First-principles data

formula; space group; method; bulk modulus [GPa]
Ca₂YAgS₄; P2/m, no. 10; r2SCAN; 68
Tl2PbCu(NO2)6; Fmmm; r2SCAN; 36
BaSr₃F₈; Pm3̄m, no. 221; r2SCAN; 70
VPtGa; P21/m; r2SCAN; 161
Cr₂AsO₆; P4₂/mnm, no. 136; r²SCAN+U; 244
scheelite-type potassium metaperiodate; -; r2SCAN; 26
Sr₅B₄TeO₁₄; P4/mnc, no. 128; r2SCAN; 86
CaNiAl3; Pnma; r2SCAN; 80
CeCrB₄; Pbam, no. 55; r2SCAN; 198
Ag₃RuF₇; Cm, no. 8; r2SCAN; 42
Ti₂Pd₂Cu₃; C2/m, no. 12; r2SCAN; 167
Gd2Zn17; R-3m; r2SCAN; 94